Task: estimate the r2SCAN meta-GGA result for Sr2TaP2 [P-1].
Answer: formation energy from the elements -1.01 eV per atom

Task: estimate the r2SCAN+rVV10 result for Pd2O(SO4) [P2/m].
Answer: formation energy from the elements -0.95 eV per atom

Q: What does r2SCAN meta-GGA give for Cu2AuGe [P4/mmm]?
A: The formation energy from the elements is 0.10 eV per atom.

Task: estimate the r2SCAN meta-GGA result for Ba3NiPd5 [Cm].
Answer: formation energy from the elements -0.51 eV per atom

Task: estimate the r2SCAN+rVV10 result for Au2RuSe3 [P21].
Answer: formation energy from the elements -0.03 eV per atom

Task: estimate the r2SCAN+rVV10 result for LaOsP [P4/nmm].
Answer: formation energy from the elements -0.90 eV per atom

Task: estimate the r2SCAN meta-GGA result for HfCuAg2 [P4/nmm].
Answer: formation energy from the elements -0.02 eV per atom

Q: What does r2SCAN meta-GGA give for ZnO [Cmmm]?
A: The formation energy from the elements is -1.49 eV per atom.
Experimentally, ZnO (wurtzite, P63mc) has a formation enthalpy of -350.5 kJ/mol (298.15 K).

Q: What does r2SCAN+rVV10 give for YMnB [Cmcm]?
A: The formation energy from the elements is -0.26 eV per atom.

Task: estimate the r2SCAN meta-GGA result for PrZn3WN5 [P213].
Answer: formation energy from the elements -0.56 eV per atom

Task: estimate the r2SCAN meta-GGA result for BeWO3 [P21/c].
Answer: formation energy from the elements -2.38 eV per atom

Task: estimate the r2SCAN meta-GGA result for MoCoPt2 [Pmma].
Answer: formation energy from the elements -0.21 eV per atom

Task: estimate the r2SCAN meta-GGA result for SrTiInSi2 [P21/m].
Answer: formation energy from the elements -0.54 eV per atom

Task: estimate the r2SCAN meta-GGA result for Ga2Ge3N4 [P-1].
Answer: formation energy from the elements -0.26 eV per atom

Task: estimate the DFT (PBEsol) result for Fe7Ga4Al4 [P-43m].
Answer: formation energy from the elements -0.21 eV per atom

Q: What does r2SCAN meta-GGA give for Nb2HgZn2Al2Si2 [Cmcm]?
A: The formation energy from the elements is -0.26 eV per atom.

Q: What does r2SCAN meta-GGA give for CaGe2Bi2 [Pbcm]?
A: The formation energy from the elements is -0.24 eV per atom.

Q: What does r2SCAN+rVV10 give for AlNbMoO7 [P213] (spin-restricted)?
A: The formation energy from the elements is -2.66 eV per atom.

Task: estimate the r2SCAN meta-GGA result for WCuSi2 [C2/m].
Answer: formation energy from the elements -0.05 eV per atom

Q: What does r2SCAN meta-GGA give for BaZrSnO5 [P4/nmm]?
A: The formation energy from the elements is -2.61 eV per atom.

Q: What does r2SCANh give for Nb7O8 [Cmmm]?
A: The formation energy from the elements is -2.35 eV per atom.

Q: What does r2SCAN meta-GGA give for Cu20Zn3Be7O40 [P3m1]?
A: The formation energy from the elements is -1.12 eV per atom.

Q: What does r2SCAN meta-GGA give for Ga5Si [P-1]?
A: The formation energy from the elements is 0.04 eV per atom.

Q: What does r2SCAN meta-GGA give for Ba2NiSbO6 [R-3m]?
A: The formation energy from the elements is -2.18 eV per atom.